TaV5Mn6 (Cmmm) was studied in r²SCAN, where its m(Ta) equals -0.71 μB.
Rb3Pu3SnTe8 (R-3m) was studied in r2SCAN+rVV10, where its m(Pu) equals 4.87 μB.
Within r2SCAN+U+rVV10, CoU2F10·8H2O (P21/c) is found to have a m(Co) of 2.65 μB.
NaScVCl$_{6}$ (#163) was studied in r2SCAN+U, where its m(V) equals 2.49 μB.
Within r2SCAN+rVV10, Pb2US4 (Pbam) is found to have a m(U) of 1.91 μB.
Within r²SCAN, TiTaZn2 (P4/mmm) is found to have a m(Ti) of 0.74 μB.
Sc$_{3}$Ni$_{8}$Rh (#160) was studied in r²SCAN, where its m(Rh) equals 0.45 μB.
Cs$_{5}$PuO$_{6}$ (#12) was studied in r2SCAN+U, where its m(Pu) equals 1.30 μB.